DFT results

[r2SCAN on HSE06 geometries] 4H-carborundum, nearest-neighbor Mg(Si)–N(C) pair, 4H structure, spin-1 center with net charge +1, h site of the C sublattice and k site of the Si sublattice, roughly Cs symmetry: summed spin population Σρ(C) = 1.84 electrons, summed spin population Σρ(Mg) = 0.09 electrons, summed spin population Σρ(N) = 0.01 electrons, summed spin population Σρ(Si) = 0.06 electrons